A Zn atom (bonded to 5 O; 3.87 Å from the defect) at an O vacancy (charge 0; the missing O was bonded to 4 Zn; nearest metals Zn at 1.6 Å, Zn at 1.7 Å, Zn at 1.8 Å, Zn at 2.0 Å and Zn at 3.4 Å) in amorphous indium zinc oxide with an atomic In:Zn ratio of 1:5 was studied in DFT (r2SCAN) (remark: such values missed their lab check; a learned potential made the glass), where its electric quadrupole interaction constant C_Q(⁶⁷Zn) equals 11.6 MHz and its electric-field-gradient (EFG) asymmetry η equals 0.62. A Zn atom (bonded to 5 O; 3.97 Å from the defect) at interstitial H (charge +1; as a hydroxyl; nearest metals Ga at 2.4 Å, Zn at 2.6 Å, Zn at 2.6 Å, Ga at 2.6 Å and Zn at 2.7 Å) in amorphous gallium zinc oxide with an atomic Ga:Zn ratio of 1:1 was studied in LAK on r2SCAN geometries (remark: such values missed their lab check; a learned potential made the glass), where its electric quadrupole interaction constant C_Q(⁶⁷Zn) equals 20.5 MHz. Within LAK on r2SCAN geometries, a Zn atom (bonded to 4 O; to 3 O without the defect; 3.23 Å from the defect) at interstitial H (charge -1; as a hydroxyl; nearest metals Zn at 2.4 Å, Zn at 2.5 Å, Zn at 2.6 Å, Zn at 2.6 Å and Ga at 3.2 Å) in amorphous gallium zinc oxide with an atomic Ga:Zn ratio of 1:2 (remark: such values missed their lab check; a learned potential made the glass; metals trap two of the electrons, and in HSE06 such forms are almost never as stable as charge +1; includes a lasting rearrangement of the glass) is found to have an electric quadrupole interaction constant C_Q(⁶⁷Zn) of 38.9 MHz. Within DFT (r2SCAN), a Zn atom (bonded to 4 O at 1.92 to 2.04 Å) (the higher in coupling of 2 such) in amorphous indium zinc oxide with an atomic In:Zn ratio of 1:3 (defect-free, melt-quenched sample 7) (remark: such values missed their lab check; a learned potential made the glass) is found to have an electric quadrupole interaction constant C_Q(⁶⁷Zn) of -18.4 MHz and an electric-field-gradient (EFG) asymmetry η of 0.82.